Computed values

| compound | symmetry | theory | result |
|---|---|---|---|
| RhLa3O7 | Cmcm | DFT-r2SCAN | per-atom electron population of the occupied La(5d) states 1.1; centre of gravity of the occupied La 5d states with respect to the top of the valence band -2.78 eV; per-atom electron population of the occupied La(4f) states 0.2; centre of gravity of the occupied La 4f states with respect to the top of the valence band -1.80 eV; per-atom electron population of the occupied Rh(4d) states 6.7; centre of gravity of the occupied Rh 4d states with respect to the top of the valence band -4.09 eV |
| C7H11N3O2S | P-1 | r2SCAN+rVV10 | per-atom electron population of the occupied C(2p) states 2.6; centre of gravity of the occupied C 2p states with respect to the top of the valence band -5.56 eV; per-atom electron population of the occupied H(1s) states 0.6; centre of gravity of the occupied H 1s states with respect to the top of the valence band -6.03 eV; per-atom electron population of the occupied O(2p) states 4.4; centre of gravity of the occupied O 2p states with respect to the top of the valence band -4.60 eV |